Simulation summary

the aqueous oxidation of the Si-H bond of SiH(SiH3)2-H (a cluster model of silicon) by Br2, 3 further explicit waters, etchant at 1 mol/L, one-step oxidation
functional: PBE0-D3(BJ)/SMD//B3LYP-D4
remark: this method missed its lab check; rough, as its top isn't a saddle
ΔG‡ at 25 °C (maximum rise in G from the reactants or any prior minimum): 36.5 kJ/mol
base-10 logarithm of the per-bond Eyring rate in s⁻¹ at 25 °C and an etchant concentration of 1 mol L⁻¹: 6.4

the aqueous cleavage of the Si-N bond of Si(NH2)3-NH2 (a cluster model of silicon nitride) by HO2⁻ (keeping its O-O bond), 3 further explicit waters, etchant at 1 mol/L, associative path
functional: PBE0-D3(BJ)/SMD//B3LYP-D4
remark: this method missed its lab check; ωB97M-V's Si-N barriers are far below those from measured etch rates
ΔG‡ at 25 °C (maximum rise in G from the reactants or any prior minimum): 48.8 kJ/mol
base-10 logarithm of the per-bond Eyring rate in s⁻¹ at 25 °C and an etchant concentration of 1 mol L⁻¹: 4.2

NH2O⁻-induced Si–O bond scission in Si(OSiH3)2(CH3)–OSiH3 (low-k OSG cluster model) in aqueous solution, associative pathway, 3 additional explicit waters, etchant concentration 1 mol/L
functional: ωB97M-V/SMD//B3LYP-D4
remark: this method missed its lab check
ΔG‡ at 25 °C (maximum rise in G from the reactants or any prior minimum): 42.8 kJ/mol
base-10 logarithm of the per-bond Eyring rate in s⁻¹ at 25 °C and an etchant concentration of 1 mol L⁻¹: 5.3
decimal logarithm of the second-order Eyring rate coefficient per bond in dm³ mol⁻¹ s⁻¹ at 25 °C and infinite dilution: 5.3

the aqueous cleavage of the Si-O bond of Si(OH)3-OSi(OH)3 (a cluster model of SiO2) by water, 1 further explicit water, in pure water, associative path
functional: ωB97M-V/SMD//B3LYP-D4
remark: this method missed its lab check
ΔG‡ at 25 °C (maximum rise in G from the reactants or any prior minimum): 108.0 kJ/mol
log₁₀(k_TST/s⁻¹) per bond (pure H₂O, 25 °C): -6.1

the aqueous cleavage of the Si-O bond of Si(OSiH3)(OH)2-OSiH3 (a cluster model of SiO2) by HF, no further explicit waters, etchant at 1 mol/L, an alternative to the lowest path found, associative path
functional: LC-ωPBE-D3(BJ)/SMD//B3LYP-D4
remark: this method missed its lab check
ΔG‡ at 25 °C (maximum rise in G from the reactants or any prior minimum): 101.9 kJ/mol

hydrolytic cleavage of the silicon–germanium bond of the SiGe model compound Si(GeH3)(OH)2-GeH3 by H2O in an aqueous medium, +3 explicit H2O, pure H2O, associative
functional: DLPNO-CCSD(T)/CBS//B3LYP-D4 plus ωB97M-V/SMD solvation
remark: this method missed its lab check; ωB97M-V's barriers for Ge and SiGe are far above those from measured etch rates
ΔG‡ at 25 °C (maximum rise in G from the reactants or any prior minimum): 87.6 kJ/mol
log₁₀(k_TST/s⁻¹) per bond (pure H₂O, 25 °C): -2.6

HF2⁻ attack with Si–N bond breaking at the Si(OH)2-NH site of a Si(OH)2NH(SiH2NH) ring cluster representing silicon nitride in aqueous medium, associative pathway, 3 additional explicit waters, etchant concentration 1 mol/L
functional: ωB97M-V/SMD//B3LYP-D4
remark: this method missed its lab check; ωB97M-V's Si-N barriers are far below those from measured etch rates
ΔG‡ at 25 °C (maximum rise in G from the reactants or any prior minimum): 39.2 kJ/mol
base-10 logarithm of the per-bond Eyring rate in s⁻¹ at 25 °C and an etchant concentration of 1 mol L⁻¹: 5.9
decimal logarithm of the second-order Eyring rate coefficient per bond in dm³ mol⁻¹ s⁻¹ at 25 °C and infinite dilution: 5.9

aqueous cleavage of the Si-O bond of Si(OH)3-OAl(OH)3⁻ (a cluster model of a silicate of Al) by F⁻, explicit solvation by 3 further H2O, 1 mol dm⁻³ etchant, associative mechanism as an alternative to the lowest route found
functional: r2SCAN-D4/SMD//B3LYP-D4
remark: this method missed its lab check; continuum solvation is poor at so high a charge; the metal has fewer neighbors than in many solids, so may react far more easily than its film; the metal may hold too few waters; forms with a further bridge, which can be much lower, were left out
ΔG‡ at 25 °C (maximum rise in G from the reactants or any prior minimum): 89.4 kJ/mol